Calculated properties

## silver copper sulfide (space group Pnma), n-type conduction
r2SCAN + SOC results
remark: The undoped crystal's own electrons and holes change the coefficient by 10 μV/K or more up to 10¹⁸ per cm³ at 600 K and up to 10¹⁹ at 900 K, and the second set's often at heavier doping and lower temperature too. Those values hang on the gap, and on giving electrons and holes the same relaxation time. r2SCAN usually makes a gap too narrow. HSE06 gives these bands a gap of 1.23 eV
peak thermoelectric power factor per relaxation time at 300 K for a thermopower magnitude of 100 μV/K or more: 25 ×10¹⁰ W/(m K² s)

## Ba5 O1 Sb2 Se1 (space group P4/mmm), p-type carriers
HSE06 + SOC results
(PF/τ)_max (300 K): 3.7 ×10¹⁰ W/(m K² s)
(PF/τ)_max (600 K): 7.2 ×10¹⁰ W/(m K² s)
(PF/τ)_max (900 K): 12 ×10¹⁰ W/(m K² s)

## alpha-disodium disulfide, n-type conduction
HSE06 + SOC results
(PF/τ)_max (300 K): 30 ×10¹⁰ W/(m K² s)
(PF/τ)_max (600 K): 83 ×10¹⁰ W/(m K² s)
(PF/τ)_max (900 K): 130 ×10¹⁰ W/(m K² s)

## Ca1 F8 Y2 (space group Fmm2), n-type conduction
r2SCAN + SOC results
(PF/τ)_max (300 K): 3.3 ×10¹⁰ W/(m K² s)
(PF/τ)_max (600 K): 9.0 ×10¹⁰ W/(m K² s)
(PF/τ)_max (900 K): 16 ×10¹⁰ W/(m K² s)

## Ag4 Bi2 O5 (space group Pnna), n-type conduction
r2SCAN + SOC results
(PF/τ)_max (300 K): 7.5 ×10¹⁰ W/(m K² s)
(PF/τ)_max (600 K): 14 ×10¹⁰ W/(m K² s)
(PF/τ)_max (900 K): 17 ×10¹⁰ W/(m K² s)

## Al2 As3 Ga1 (space group Cc), p-type carriers
r2SCAN + SOC results
(PF/τ)_max (300 K): 9.8 ×10¹⁰ W/(m K² s)
(PF/τ)_max (600 K): 35 ×10¹⁰ W/(m K² s)
(PF/τ)_max (900 K): 67 ×10¹⁰ W/(m K² s)

## Cd4Te3Se (space group R3m), holes
HSE06 + SOC results
peak thermoelectric power factor per relaxation time at 300 K for a thermopower magnitude of 100 μV/K or more: 2.8 ×10¹⁰ W/(m K² s)
peak thermoelectric power factor per relaxation time at 600 K for a thermopower magnitude of 100 μV/K or more: 8.3 ×10¹⁰ W/(m K² s)
peak thermoelectric power factor per relaxation time at 900 K for a thermopower magnitude of 100 μV/K or more: 21 ×10¹⁰ W/(m K² s)

## Hf2Ni2GaSb (space group I-42d), holes
r2SCAN + SOC results
remark: The undoped crystal's own electrons and holes change the coefficient by 10 μV/K or more up to 10¹⁹ per cm³ at 600 K and up to 10²⁰ at 900 K, and the second set's often at heavier doping and lower temperature too. Those values, of which some even have their sign reversed, hang on the gap, and on giving electrons and holes the same relaxation time. HSE06 gives these bands a gap of 0.50 eV
(PF/τ)_max (300 K): 18 ×10¹⁰ W/(m K² s)
(PF/τ)_max (600 K): 40 ×10¹⁰ W/(m K² s)
(PF/τ)_max (900 K): 52 ×10¹⁰ W/(m K² s)

## As2 Ca1 Sr1 Zn1 (space group Cmc2<sub>1</sub>), n-type conduction
r2SCAN + SOC results
remark: The undoped crystal's own electrons and holes change the coefficient by 10 μV/K or more up to 10¹⁸ per cm³ at 900 K, and the second set's often at heavier doping and lower temperature too. Those values hang on the gap, and on giving electrons and holes the same relaxation time. r2SCAN usually makes a gap too narrow. HSE06 gives these bands a gap of 1.24 eV
peak thermoelectric power factor per relaxation time at 300 K for a thermopower magnitude of 100 μV/K or more: 4.3 ×10¹⁰ W/(m K² s)
peak thermoelectric power factor per relaxation time at 900 K for a thermopower magnitude of 100 μV/K or more: 22 ×10¹⁰ W/(m K² s)

## Ca1 N1 P1 Sr2 (space group P4/mmm), p-type carriers
r2SCAN + SOC results
remark: The undoped crystal's own electrons and holes change the coefficient by 10 μV/K or more up to 10¹⁹ per cm³ at 900 K, and the second set's often at heavier doping and lower temperature too. Those values hang on the gap, and on giving electrons and holes the same relaxation time. r2SCAN usually makes a gap too narrow. HSE06 gives these bands a gap of 1.06 eV
peak thermoelectric power factor per relaxation time at 600 K for a thermopower magnitude of 100 μV/K or more: 19 ×10¹⁰ W/(m K² s)

## NbIrGe (space group Pnma), electrons
r2SCAN + SOC results
remark: The undoped crystal's own electrons and holes change the coefficient by 10 μV/K or more up to 10²¹ per cm³ at 300 K, up to 10²¹ at 600 K and up to 10²¹ at 900 K, and the second set's often at heavier doping and lower temperature too. Those values, of which some even have their sign reversed, hang on the overlap, and on giving electrons and holes the same relaxation time
(PF/τ)_max (300 K): 0.038 ×10¹⁰ W/(m K² s)
(PF/τ)_max (600 K): 0.48 ×10¹⁰ W/(m K² s)
(PF/τ)_max (900 K): 0.85 ×10¹⁰ W/(m K² s)

## Al4 Ba1 O12 Sb2 (space group I4/m), n-type conduction
HSE06 + SOC results
(PF/τ)_max (300 K): 2.7 ×10¹⁰ W/(m K² s)
(PF/τ)_max (600 K): 7.3 ×10¹⁰ W/(m K² s)
(PF/τ)_max (900 K): 13 ×10¹⁰ W/(m K² s)